First-principles data

Compound, Case, Theory, Mean length of the stretching bonds [Å]
hydrogen-covered silicon (110), "band of the Si-H stretch of SiH bonded to Ge and two Si (one mode per cell) at the reacting site before the step H* + H* → H2(g) (at two bonded surface atoms (Ge-H and Ge-H)), cell covering 1.3 square nanometres", DFT-PBEsol, 1.508
α-cristobalite SiO2(101) with 4.9 single silanols per nm², "band of the Hf-O stretch of OH bonded to Hf (mixed with the motion of the slab's own bonds; the highest in wavenumber of 3 such; one mode per cell) at the reacting site before the step Hf-O-H* + HfCl4 → Hf-O-HfCl3* + HCl (earlier: HfCl4 binds at O-H and loses Cl as HCl, then H2O replaces the grafted group's Cl with OH, releasing HCl (three times)), 1.6 nm² cell", DFT-PBEsol, 1.914